r²SCAN+rVV10 gives a C atom (bonded to H, 2 C and Hf; one of 10 alike) of intact adsorbed HfCp2Cl2 on Mo(110), with half a layer of O in threefold hollows (2×1) (coverage 0.89 per nm²) a bond distance R(C–H) of 1.08 Å, a r(C-C) of 1.42 Å, a bond distance R(C–Hf) of 2.50 Å and a z coordinate relative to the highest non-hydrogen atom of the slab without adsorbate of 3.9 Å.

r²SCAN+rVV10 gives a C atom (in C12H33HfN4; bonded to 2 H, N and C; C-N 1.49 Å, C-C 1.52 Å; one of 2 alike) of reacted Hf(NEtMe)4 (turned into C12H33HfN4 (with H from the slab, on O)) on hydroxylated (111)-oriented slab of bixbyite In2O3 with 3.4 bridged OH groups per nm² (coverage 0.56 × 10¹⁴ cm⁻²) (remark: other products may be lower) a bond distance R(C–H) of 1.09 Å and a z coordinate relative to the highest non-hydrogen atom of the slab without adsorbate of 2.2 Å.

r²SCAN+rVV10 predicts that a C atom (bonded to 3 H and Pt; C-Pt 2.04 Å; one of 2 alike) of intact adsorbed Pt(MeCp)Me3 on bare GaN(10-10) (coverage 1.01 per nm²) (remark: partly dissociated, with a bond stretched by over 18%; at best metastable, as a reacted form is lower) has a bond distance R(C–H) of 1.09 Å and a z coordinate relative to the highest non-hydrogen atom of the slab without adsorbate of 3.5 Å.

r²SCAN+rVV10 predicts that a C atom (in CHF2; bonded to H and 2 F, and to O of the surface) of reacted CF2 (turned into CHF2 (with H from the slab, on O)) on OH/4H-SiC(0001) (1 OH on every top-layer Si) (coverage 1.02 × 10¹⁴ cm⁻²) (remark: an idealized termination; other products may be lower) has a bond distance R(C–H) of 1.09 Å, a min. C-F bond distance of 1.36 Å, a distance from C to its farthest bonded F neighbor of 1.38 Å, a C(adsorbate)-O(surface) bond distance of 1.34 Å and a z coordinate relative to the highest non-hydrogen atom of the slab without adsorbate of 1.2 Å.

r²SCAN+rVV10 predicts that a C atom (bonded to H and 2 C; C-C 1.36 to 1.42 Å; one of 2 alike) of intact adsorbed HfCp(NMe2)3 on bare (0001) β-Si3N4 (coverage 0.67 × 10¹⁴ cm⁻²) (remark: the surface is metastable, as it has a lower form; partly dissociated, with a bond stretched by over 18%; at best metastable, as a reacted form is lower) has a bond distance R(C–H) of 1.08 Å and a z coordinate relative to the highest non-hydrogen atom of the slab without adsorbate of 2.6 Å.

r²SCAN+rVV10 predicts that a C atom (in C6H14N; bonded to H, N and 2 C; one of 2 alike) of the adsorbed product of the step SiH3(NiPr2) → SiH3* + NiPr2* on clean GaAs(110) (coverage 0.74 × 10¹⁴ cm⁻²) (remark: the product may have lower forms) has a bond distance R(C–H) of 1.10 Å, a bond distance R(C–N) of 1.46 Å, a r(C-C) of 1.53 Å and a z coordinate relative to the highest non-hydrogen atom of the slab without adsorbate of 2.1 Å.

r²SCAN+rVV10 gives a C atom (bonded to 3 H and Cl) of intact adsorbed CH3Cl on adsorbate-free Cu (111) facet (coverage 1.14 × 10¹⁴ cm⁻²) a bond distance R(C–H) of 1.09 Å, a bond distance R(C–Cl) of 1.80 Å and a z coordinate relative to the highest non-hydrogen atom of the slab without adsorbate of 3.2 Å.

r²SCAN+rVV10 gives a C atom (in C5H7O2, which has no bond to the surface; bonded to 3 H and C; one of 2 alike) of reacted acetylacetone (enol) (split into C5H7O2 (with no bond to the surface) and H (on O)) on hydroxyl-terminated MgO(111) with 13.1 bridging OH groups per square nanometer (coverage 1.09 × 10¹⁴ cm⁻²) (remark: other products may be lower) a bond distance R(C–H) of 1.09 Å, a r(C-C) of 1.51 Å and a z coordinate relative to the highest non-hydrogen atom of the slab without adsorbate of 3.8 Å.

r²SCAN+rVV10 gives a C atom (in CH3; bonded to 3 H, and to C of the surface) of reacted AlMe2Cl (split into CH3AlCl (on O) and C2H6 (with CH3 from the slab, with no bond to the surface)) on α-cristobalite SiO2(101) with 4.9 OCH3 per nm² (coverage 0.61 per nm²) (remark: other products may be lower) a bond distance R(C–H) of 1.09 Å, a length of the C–C bond to the surface of 1.52 Å and a z coordinate relative to the highest non-hydrogen atom of the slab without adsorbate of 1.6 Å.

r²SCAN+rVV10 predicts that a C atom (in C7H9Ru; bonded to H, 2 C and Ru; one of 4 alike) of the adsorbed product of the step Ru(EtCp)2 → Ru(EtCp)* + EtCp* on bare Ir(111) (coverage 0.98 per nm²) (remark: the product may have lower forms) has a bond distance R(C–H) of 1.08 Å, a d_min(C–C) of 1.43 Å, a longest C-C bond distance of 1.44 Å, a bond distance R(C–Ru) of 2.19 Å and a z coordinate relative to the highest non-hydrogen atom of the slab without adsorbate of 3.7 Å.

r²SCAN+rVV10 gives a C atom (bonded to H, 2 C and Mo, and to W of the surface; C-C 1.43 Å, C-Mo 2.26 Å, C-surface W 2.45 Å) of intact adsorbed Mo(C6H6)2 on bare W(110) (coverage 0.88 per nm²) (remark: partly dissociated, with a bond stretched by over 18%) a bond distance R(C–H) of 1.14 Å and a z coordinate relative to the highest non-hydrogen atom of the slab without adsorbate of 2.5 Å.

r²SCAN+rVV10 predicts that a C atom (in CH3Zn; bonded to 3 H and Zn) of reacted ZnMe2 (split into CH3Zn (on Ru) and CH3 (on Ru)) on Ru(0001), with a quarter layer of O in hcp hollows (2×2) (coverage 0.99 per nm²) (remark: other products may be lower) has a bond distance R(C–H) of 1.09 Å, a bond distance R(C–Zn) of 1.93 Å and a z coordinate relative to the highest non-hydrogen atom of the slab without adsorbate of 3.0 Å.

r²SCAN+rVV10 predicts that a C atom (in C3H9Si; bonded to 3 H and Si; C-Si 1.85 Å; one of 2 alike) of reacted SiMe3Cl (split into C3H9Si (on O) and Cl (on Hf)) on bare amorphous HfO2 substrate (coverage 0.84 × 10¹⁴ cm⁻²) (remark: one small patch, and a learned potential made the glass; other products may be lower) has a bond distance R(C–H) of 1.09 Å and a z coordinate relative to the highest non-hydrogen atom of the slab without adsorbate of 1.3 Å.

r²SCAN+rVV10 gives a C atom (in CHO2; bonded to H and 2 O) of reacted HCOOH (split into CHO2 (on Y) and H (on O)) on (111)-oriented bixbyite Y2O3 with a bare surface (coverage 0.52 × 10¹⁴ cm⁻²) (remark: other products may be lower) a bond distance R(C–H) of 1.10 Å, a min. C-O bond distance of 1.24 Å, a distance from C to its farthest bonded O neighbor of 1.28 Å and a z coordinate relative to the highest non-hydrogen atom of the slab without adsorbate of 1.4 Å.

r²SCAN+rVV10 gives a C atom (in CH3In; bonded to 3 H and In) of reacted InMe3 (split into CH3In (on Co and Si), CH3 (on Co and Si) and CH3 (on Si)) on bare CoSi2(111), ending in a Si-Co-Si trilayer (coverage 0.91 per nm²) (remark: other products may be lower) a bond distance R(C–H) of 1.09 Å, a bond distance R(C–In) of 2.16 Å and a z coordinate relative to the highest non-hydrogen atom of the slab without adsorbate of 3.7 Å.

r²SCAN+rVV10 predicts that a C atom (in C12H31MoN4; bonded to 3 H and C; one of 6 alike) of reacted Mo(NtBu)2(NMe2)2 (turned into C12H31MoN4 (with H from the slab, on O)) on amorphous Al2O3 with 7.2 OH groups/nm² (coverage 0.45 × 10¹⁴ cm⁻²) (remark: one small patch, and a learned potential made the glass; the surface is metastable, as it has a lower form; other products may be lower) has a bond distance R(C–H) of 1.09 Å, a r(C-C) of 1.53 Å and a z coordinate relative to the highest non-hydrogen atom of the slab without adsorbate of 4.3 Å.

r²SCAN+rVV10 gives a C atom (in C3H9Si; bonded to 3 H and Si; one of 3 alike) of reacted SiMe3(NHSiMe3) (split into C3H9Si (on Si) and C3H10NSi (on Si)) on bare NiSi(010), in the setting Pnma, whose b is the shortest axis (coverage 0.44 per nm²) (remark: the thin slab distorts; the surface is metastable, as it has a lower form; other products may be lower) a bond distance R(C–H) of 1.09 Å, a bond distance R(C–Si) of 1.88 Å and a z coordinate relative to the highest non-hydrogen atom of the slab without adsorbate of 3.4 Å.

r²SCAN+rVV10 predicts that a C atom (bonded to H, 2 C and Co; one of 5 alike) of intact adsorbed CoCp(CO)2 on bare anatase TiO2(101) (coverage 0.86 per nm²) has a bond distance R(C–H) of 1.08 Å, a d_min(C–C) of 1.41 Å, a longest C-C bond distance of 1.44 Å, a bond distance R(C–Co) of 2.10 Å and a z coordinate relative to the highest non-hydrogen atom of the slab without adsorbate of 2.7 Å.

r²SCAN+rVV10 gives a C atom (bonded to 3 H and C; one of 3 alike) of intact adsorbed SiH3(NiPr2) on clean C54-TiSi2(001) (coverage 0.64 × 10¹⁴ cm⁻²) (remark: the thin slab distorts; the surface is metastable, as it has a lower form; a bond of the surface opens) a bond distance R(C–H) of 1.09 Å, a r(C-C) of 1.53 Å and a z coordinate relative to the highest non-hydrogen atom of the slab without adsorbate of 4.2 Å.

r²SCAN+rVV10 predicts that a C atom (in C5H12AlO; bonded to 3 H and C) of reacted AlMe2(OiPr) (split into C5H12AlO (on Ta) and H (on Ta)) on adsorbate-free Ta (110) facet (coverage 0.81 × 10¹⁴ cm⁻²) (remark: other products may be lower) has a bond distance R(C–H) of 1.09 Å, a r(C-C) of 1.51 Å and a z coordinate relative to the highest non-hydrogen atom of the slab without adsorbate of 3.9 Å.

r²SCAN+rVV10 gives a C atom (bonded to H, 2 C and Ru; one of 9 alike) of intact adsorbed RuCp2 on pristine p(2×2)-reconstructed Ge(100) with buckled dimers (coverage 0.78 × 10¹⁴ cm⁻²) (remark: partly dissociated, with a bond stretched by over 18%) a bond distance R(C–H) of 1.08 Å, a d_min(C–C) of 1.42 Å, a longest C-C bond distance of 1.44 Å, a bond distance R(C–Ru) of 2.22 Å and a z coordinate relative to the highest non-hydrogen atom of the slab without adsorbate of 1.7 Å.

r²SCAN+rVV10 predicts that a C atom (bonded to H and 2 O, and to O of the surface) of intact adsorbed HCOOH on (0001) face of wurtzite-structure ZnO after hydroxylation, carrying 5.6 OH bridges per nm² (coverage 0.92 × 10¹⁴ cm⁻²) (remark: the slab has an unscreened polarization field; at best metastable, as a reacted form is lower; a bond of the surface opens) has a bond distance R(C–H) of 1.10 Å, a min. C-O bond distance of 1.29 Å, a distance from C to its farthest bonded O neighbor of 1.48 Å, a C(adsorbate)-O(surface) bond distance of 1.48 Å and a z coordinate relative to the highest non-hydrogen atom of the slab without adsorbate of 1.1 Å.

r²SCAN+rVV10 gives a C atom (bonded to H and 2 C; one of 2 alike) of intact adsorbed pyridine on bare Si(111), with adatoms and rest atoms (2×2) (coverage 0.65 × 10¹⁴ cm⁻²) (remark: the real surface's full reconstruction is left out) a bond distance R(C–H) of 1.08 Å, a d_min(C–C) of 1.34 Å, a longest C-C bond distance of 1.49 Å and a z coordinate relative to the highest non-hydrogen atom of the slab without adsorbate of 1.9 Å.

r²SCAN+rVV10 predicts that a C atom (in CH3Al; bonded to 3 H and Al) of the adsorbed product of the step O-H* + O-AlMe2* → (O)2AlMe* + CH4 (earlier: AlMe3 monomer binds at O-H and loses Me as CH4) on amorphous Ta2O5 with 4.7 OH groups/nm² (coverage 0.79 × 10¹⁴ cm⁻²) (remark: one small patch, and a learned potential made the glass; the surface is metastable, as it has a lower form; the product may have lower forms) has a bond distance R(C–H) of 1.09 Å, a bond distance R(C–Al) of 1.94 Å and a z coordinate relative to the highest non-hydrogen atom of the slab without adsorbate of 0.1 Å.

r²SCAN+rVV10 predicts that a C atom (bonded to 3 H and Si; one of 6 alike) of intact adsorbed SiMe3(NHSiMe3) on bare Si0.5Ge0.5(100) in the p(2×2) buckled-dimer reconstruction (coverage 0.82 × 10¹⁴ cm⁻²) (remark: one random arrangement of the alloy) has a bond distance R(C–H) of 1.09 Å, a bond distance R(C–Si) of 1.87 Å and a z coordinate relative to the highest non-hydrogen atom of the slab without adsorbate of 3.1 Å.